Simulation summary

formula	space group	method	remark	result
FePbCs<sub>2</sub>Cl<sub>6</sub>	Immm	DFT-HSE06	-	calculated direct band gap 3.61 eV; calculated fundamental gap including spin–orbit effects 3.39 eV
Re<sub>2</sub>SCl<sub>8</sub>	C2/m	DFT-HSE06	-	calculated direct band gap 1.05 eV; calculated fundamental gap including spin–orbit effects 0.72 eV; calculated smallest direct gap including spin–orbit coupling (SOC) 1.03 eV
Sm<sub>2</sub>NdK<sub>3</sub>S<sub>6</sub>	C2/m	DFT-HSE06	4f levels left out	calculated direct band gap 3.48 eV
In<sub>3</sub>PbRb<sub>3</sub>O<sub>8</sub>	R-3m	DFT-r2SCAN	-	calculated direct band gap 2.23 eV; calculated fundamental gap including spin–orbit effects 2.17 eV